## OH-terminated α-cristobalite SiO2(101), 4.9 single SiOH/nm², reaction O-Si(nPr)(OMe)2* + H2O → O-Si(nPr)(OH)(OMe)* + MeOH (co-reactant's ligand exchange; following O-H* + Si(nPr)(OMe)3 → O-Si(nPr)(OMe)2* + MeOH; the grafted Si is bonded to one O of the surface), surface supercell of 1.63 nm²
ωB97M-V//r2SCAN+rVV10 with a CCSD(T) cluster correction results
remark: r2SCAN+rVV10 missed its lab check on barriers; a higher saddle may lie on the way
E_a from the adsorbed state: 1.54 eV
ΔE‡ measured from the infinitely separated reactants: 0.88 eV
activation energy of the reverse reaction starting from the adsorbed products: 1.27 eV

## Si–N bond cleavage in SiH2(NH2)–NHSiH3 (cluster model of H-rich nitride or polysilazane) by HF with H3O⁺ in aqueous solution, with 3 extra water molecules treated explicitly, 1 mol L⁻¹ preassembled etchant, via an associative pathway
LC-ωPBE-D3(BJ)/SMD//B3LYP-D4 results
remark: this method missed its lab check; probably overstates the barrier, as another protonated group would leave first; ωB97M-V's Si-N barriers are far below those from measured etch rates
overall free-energy barrier ΔG‡ (25 °C, largest climb from the reactants or any earlier minimum): 22.7 kJ mol⁻¹
log₁₀(k_TST/s⁻¹) per bond (25 °C, [preassociated etchant] = 1 M): 8.8

## perovskite SrTiO3 with 2 substitutional In_Ti and 1 V_O in 8 formula units, minimum-energy configuration among those sampled, fully optimized, P1 symmetry, a ≤ b ≤ c in pseudocubic notation
PBEsol results
remark: not checked against measurements; the cell is polar, so this may be a frozen ferroelectric's response; omits the quantum motion that keeps real SrTiO3 non-polar; includes local shifts around the defects
P_ionic from formal oxidation states: 12.4 μC/cm2

## amorphous InGaZnO4 of low density (4.75 g/cm³), Zn atom (bonded to 4 O; 2.35 Å from the defect) at interstitial H (charge +1; as a hydroxyl; nearest metals Ga at 2.2 Å, Zn at 2.3 Å, Zn at 2.4 Å, In at 3.1 Å and Ga at 3.1 Å)
r2SCAN results
remark: such values missed their lab check; a learned potential made the glass; includes a lasting rearrangement of the glass
C_Q(⁶⁷Zn): 12.1 MHz
EFG asymmetry parameter η: 0.87

## reaction Ti(CH3CH(CH2)CH3)(N(CH3)2)2Cl* → Ti(N(CH3)2)2Cl* + CH3CH(CH2)CH3* on Al-terminated Al3Ti(110)
RPBE//rev-vdW-DF2 results
remark: this method puts whole depositions too far uphill
reaction energy for separately adsorbed reactants and products: -0.95 eV

## Ge(100)-(2×1) slab, one OH plus one H per dimer, every OH on the same row side, etch step (*Ge)2(*GeH)Ge(OH) + HF(g) + H2O(g) → (*Ge)2(*GeH)GeF + H2O(g) + H2O(g) (HF replacing OH, with H2O as the proton's relay), at a site where one Ge atom starts bonded to O at 1.80, Ge at 2.44, Ge at 2.45, Ge at 2.51 Å, 1.28 nm² cell
ωB97M-V//r2SCAN+rVV10 with a CCSD(T) cluster correction results
remark: r2SCAN+rVV10 missed its lab check on barriers
E_a from the adsorbed state: 0.75 eV
relative energy of the transition state, with the separated reactants as zero: -0.52 eV
E_a,rev (from the adsorbed products): 0.53 eV
overall barrier height with desorption, max(E_j − E_i) for state j after state i: 1.08 eV

## single Pt adatom at a B-type step on Pt(111)
transition-state theory on RPBE with PBEsol's prefactor results
remark: the same calculation in r2SCAN+rVV10 missed its lab check on barriers; the program warned about an electronic state
step-down hop rate per path at 25 °C: 170 s⁻¹
step-down hop rate per path at 100 °C: 18000 s⁻¹
step-down hop rate per path at 250 °C: 3.6e+06 s⁻¹
step-down hop rate per path at 400 °C: 6.9e+07 s⁻¹

## gas-phase MnI(CO)4⁺ production via e⁻ + MnI(CO)5 → MnI(CO)4⁺ + CO + 2e⁻
r2SCAN-D4//ωB97X-D3(BJ) results
remark: not checked against measurements; a ground state's spin is unsure
thermochemical threshold at 0 K: 10.67 eV

## Al + K system (two neutral atoms in free space), lowest-energy state found, with respect to the isolated atoms
scalar-relativistic PBE0 results
remark: not checked against measurements
interaction potential at an internuclear distance of 2.6 Å: 0.044 eV
interaction potential at an internuclear distance of 2.8 Å: -0.319 eV

## reaction FeF3(g) → FeF2(g) + F(g)
PBE0-D3(BJ)//ωB97X-D3(BJ) results
remark: not checked against measurements
bond cleavage energy at 0 K: 3.44 eV

## Tl + Bi system (two neutral atoms in free space), b = 0 trajectory on the lowest electronic state found, as a function of relative translational energy
scalar-relativistic LDA results
remark: not checked against measurements
distance of closest approach at 300 eV: 1.083 Å
distance of closest approach at 1000 eV: 0.823 Å
distance of closest approach at 3000 eV: 0.613 Å

## gaseous In(OEt)3, name: triethoxoindium
ωB97X-D3(BJ) results
Hirshfeld partial charge on indium: 0.77 e
Hirshfeld charge on each ethoxo ligand: -0.26 e

## bare amorphous HfO2 substrate, butanethiol adsorbed, supercell area of 1.19 nm²
ωB97M-V//r2SCAN+rVV10 results
remark: not checked against measurements; one patch of a glass that a learned potential made
molecular ΔE_ads (negative for binding): -1.67 eV

## β-Si3N4(0001) with 6.0 NH2 and 6.0 NH per nm², reaction N-H* + Si2Cl6 → N-Si(SiCl3)Cl2* + HCl (first ligand exchange; SiCl3 = trichlorosilyl), 1.50 nm² cell
HSE06-D3(BJ)//r2SCAN+rVV10 results
remark: not checked against measurements; other bonds change too
E(separated products) − E(separated reactants): -0.55 eV
reaction energy excluding product desorption (separated reactants to adsorbed products): -1.52 eV
desorption energy of the gas-phase product: 0.96 eV

## HCOOH* → COOH* + H* on Mo(110) precovered with 2.7 CH2CHCH2/nm², A = 1.12 nm²
harmonic transition-state theory on rev-vdW-DF2 results
remark: this method missed its lab check on clean surfaces' barriers; any barrier to entering the layer is left out
log10(reaction probability per collision from the gas) at 300 °C, site blocking by the layer ignored: 0.0

## parallel-stacked BN bilayer with the top-layer anions directly above the bottom-layer cations, at 4 GPa vertical pressure, sites listed from the bottom up, capitals for anions
LDA results
remark: not checked against measurements
vertical separation between the closest atomic planes of neighboring layers: 2.969 Å
ΔV (top vacuum − bottom vacuum): 276.3 mV
interlayer shear phonon frequency with the layers treated as rigid: 54.6 1/cm
LB mode frequency (rigid-layer approximation): 134.3 1/cm
average electrostatic potential at the top-layer atoms relative to the bottom-layer atoms: 268.2 mV